| Formula | Functional | Remark | Reaction energy E_rxn, non-interacting separate adsorbates [eV] |
|---|---|---|---|
| reaction Hf(CH3O)(MeCp)2(CH3)* → Hf(cyclo[C(CH2)CHCHCHCH])(CH3O)(MeCp)(CH3)* + H* on Si-terminated HfSi(210) (axes b < c < a) | RPBE//rev-vdW-DF2 | this method puts whole depositions too far uphill; an adsorbate's ring lies on the surface, and has nearly left its metal | 0.48 |